Simulation summary

Compound  Symmetry  Method  net magnetic moment μ [μ_B/atom]
alpha-Hg3S2Cl2  I213, no. 199  r2SCAN+rVV10  0.00
Y2CuAg2  I4/mmm, no. 139  r²SCAN  0.00
HgZnCr2O8  C2/m, no. 12  r²SCAN  0.00
Li4PdHg2Cd  I4/mmm, no. 139  r²SCAN  0.00
Y3Se4  Pm-3m, no. 221  r2SCAN+rVV10  0.00
OsPdP6  C2/m, no. 12  r²SCAN  0.00
La2CoAlO6  R-3  r2SCAN+U  0.00
SrLaSb  I4/mmm  r2SCAN+rVV10  0.24
CsPd4Si4  I4/m, no. 87  r2SCAN+rVV10  0.00
Ca2TlGa  Fm-3m, no. 225  PBE  0.00
TlSnF3  R3m, no. 160  r²SCAN  0.00
La2Ge2Br  I41/amd  r2SCAN+rVV10  0.00